Computed values

[r2SCAN+rVV10] GeSb₂O₆ in No. 149: shear modulus = 70 GPa, Young's modulus = 183 GPa
[r2SCAN] Zr₄Sb₂O in No. 139: shear modulus = 25 GPa, Young's modulus = 70 GPa
[r2SCAN+rVV10] Be in P63/mmc: shear modulus = 160 GPa, Young's modulus = 336 GPa; vs expt.: Be (hcp, P63/mmc): shear modulus = 145 GPa (polycrystal, 298 K, hot extruded from powder, textured, torsion test), Young's modulus = 300 GPa (293 K)
[r2SCAN] Ni₆Au₃Ga₂ in No. 2: shear modulus = 37 GPa, Young's modulus = 102 GPa